* TaVC2 (space group P4/mmm): PET-OMat-S (machine-learned potential) isotropic shear modulus μ (Hill approximation) 190.5 GPa, Hill-averaged Young's modulus 471.6 GPa, second-order elastic constant C11 551.4 GPa, second-order elastic constant C12 208.2 GPa, second-order elastic constant C13 136.9 GPa, second-order elastic constant C33 628.9 GPa
* ordered In₀.₅Ga₀.₅P (space group P3m1): DFT-PBEsol isotropic shear modulus μ (Hill approximation) 39.38 GPa, Hill-averaged Young's modulus 100.1 GPa, second-order elastic constant C11 127.1 GPa, second-order elastic constant C12 48.52 GPa, second-order elastic constant C13 36.87 GPa